Nb4CoNi (I422, #97) was studied in r²SCAN (remark: metallic, and in good metals electrons carry most of the heat), where its ratio of bulk modulus to shear modulus equals 3.29, its longitudinal speed of sound equals 5.77 km s⁻¹, its sound velocity v_T (shear mode) equals 2.68 km s⁻¹, its Debye-averaged speed of sound equals 3.02 km s⁻¹, its Debye characteristic temperature equals 361 K and its κ_ph,min equals 1.0 W/(m K).

AgInMoO5 (C2/c, #15) was studied in HSE, where its calculated bandgap energy equals 3.0 eV.

Chevrel phase HoMo6Se8 was studied in r²SCAN, where its N(E_F) equals 0.50 per eV per atom.

Within r2SCAN+rVV10, FrAuThTe3 (Cmcm, #63) is found to have an E_form of -1.2 eV atom⁻¹.